SrIrB (space group Cmce)
functional: r²SCAN
ε_1 at 633 nm: 1.3
imaginary part of the dielectric function at 633 nm: 12

Pt2V4CN (space group P-3m1, no. 164)
functional: r²SCAN
ε_1 at 633 nm: -6.1
imaginary part of the dielectric function at 633 nm: 40

Rh2MgCaGe2 (space group P4mm, no. 99)
functional: r²SCAN
ε_1 at 633 nm: 3.1
imaginary part of the dielectric function at 633 nm: 16

Ni3Ge2 (space group Cmcm)
functional: r²SCAN
ε_1 at 633 nm: -0.53
imaginary part of the dielectric function at 633 nm: 20